- Al4C2Ge [R3m, no. 160], P = 4 GPa: PET-OMat-S (machine-learned potential) volume per atom 14 Å^3/atom
- Y2O3 [Pbcn]: r2SCAN+rVV10 calculated direct gap Eg,dir 4.875 eV; vs observed: Y2O3 (Ia-3): band gap 5.6 eV (approximate value)
- AlGaB2N4 [P3m1, no. 156]: r2SCAN meta-GGA hole eff. mass (directional harmonic avg.) 0.789 mₑ
- Mo7Ta [P2/m, no. 10]: EAM (force field) Voigt–Reuss–Hill shear modulus 117.0 GPa, Young's modulus (Voigt–Reuss–Hill average) 304.9 GPa
- Co4HgCdO8 [F-43m, no. 216]: DFT (PBEsol) (remark: doubtful) hole eff. mass (directional harmonic avg.) 5.373 mₑ
- Co3Fe [Pmm2, no. 25], +1% isotropic strain within the (001) plane: rev-vdW-DF2 volume per atom 11 Å^3/atom
- 24R-SiC [R3m], +1.5% uniaxial strain along [0001]: PET-MAD-S 1.6 (machine-learned potential) elastic strain energy 3.368 meV atom⁻¹, tension-positive uniaxial stress 7.067 GPa
- ZrIr4Zn [F-43m], at 4.5 GPa: MACE-MPA-0 (machine-learned potential) volume per atom 16 Å^3/atom
- MoPtTe4 [P-6m2, no. 187]: DFT (PBEsol) (remark: doubtful: it includes the strain energy of another functional's geometry) E_form -0.1 eV per atom
- ZnHgCdSe3 [Cm, no. 8]: Stillinger-Weber (force field) Voigt–Reuss–Hill shear modulus 25.31 GPa, Young's modulus (Voigt–Reuss–Hill average) 66.07 GPa, Hill-averaged Poisson ratio 0.305, polycrystalline longitudinal elastic wave velocity vl 3.717 km/s, speed of sound (shear waves, polycrystal) 1.969 km/s, Debye characteristic temperature from elastic data 220.9 K
- Al2GaInO6 [Cm, no. 8]: DFT (PBE) calculated direct gap Eg,dir 2.984 eV
- CuPt-ordered AlInP2 [R3m, no. 160]: SCAN calculated band gap 1.7 eV; vs observed: Al0.5In0.5P (alloy, F-43m): smallest direct gap 2.61 eV (film, 6e+17 carriers per cm³, p-type cladding layer in laser structure, photoreflectance)